DFT results

ordered Rb2Al1.5In0.5Ga [No. 44] by DFT (PBEsol) → formation energy referenced to the Imm2 phases of Rb4Al5In and Rb4InGa5 -16.14 meV/atom